Formula, Symmetry, System, Theory, Result
LaCo2B2, I4/mmm, +1% uniaxial strain along [001], DFT (r2SCAN), ρ0λ along c 12.21 10⁻¹⁶ Ω m²; strain energy Es 0.643 meV/atom; axial stress under uniaxial loading (tensile positive) 1.652 GPa
rock salt hafnium monocarbide, "Fm-3m, #225", ε_biax = -1% in the (001) plane, DFT-PBEsol, ρ0λ along c 26.91 10⁻¹⁶ Ω m²; strain energy Es 4.707 meV/atom; direction-averaged in-plane stress σip (positive for tension) -6.352 GPa
NaTl-type lithium aluminide, -, ε_biax = -2% in the (001) plane, DFT (r2SCAN), ρ0λ along c 33.54 10⁻¹⁶ Ω m²; strain energy Es 3.339 meV/atom; direction-averaged in-plane stress σip (positive for tension) -1.812 GPa
BaAlGe, "I4_1md, #109", -, DFT-PBEsol, ρ0λ along c 23.72 10⁻¹⁶ Ω m²
CuNiAl3, "P3m1, #156", cell parameters taken from PtNiAl3, DFT-PBEsol, ρ0λ along c 18.98 10⁻¹⁶ Ω m²
Cu3Ga2, "R-3m, #166", -, DFT-PBEsol, ρ0λ along c 13.86 10⁻¹⁶ Ω m²
CaNi2P2, "I4/mmm, #139", -, DFT-PBEsol, ρ0λ along c 9.681 10⁻¹⁶ Ω m²
Ni3AgIn2, "P-6m2, #187", -, DFT (r2SCAN), ρ0λ along c 11.53 10⁻¹⁶ Ω m²
hexagonal close-packed titanium, -, under 4.5 GPa, optB88-vdW, ρ0λ along c 9.587 10⁻¹⁶ Ω m²
TaTiC2, "P4/mmm, #123", "(1,1) superlattice", DFT (r2SCAN), ρ0λ along c 9.264 10⁻¹⁶ Ω m²
NaAlGe, "P4/nmm, #129", -, DFT-PBEsol, ρ0λ along c 473.1 10⁻¹⁶ Ω m²
YPd2Si2, "I4/mmm, #139", -, DFT-PBEsol, ρ0λ along c 7.465 10⁻¹⁶ Ω m²
hcp Mg, P63/mmc, -, DFT (r2SCAN), ρ0λ along c 9.672 10⁻¹⁶ Ω m²
hcp Re, P63/mmc, -, DFT-PBEsol, ρ0λ along c 4.475 10⁻¹⁶ Ω m²
Be (beryllium), "P6_3/mmc, #194", uniaxial strain ∥ [0001]: -1.2%, DFT (LDA), ρ0λ along c 23.58 10⁻¹⁶ Ω m²
MoRuN, P4/nmm, on the lattice of TaRuN, DFT (r2SCAN), ρ0λ along c 18.56 10⁻¹⁶ Ω m²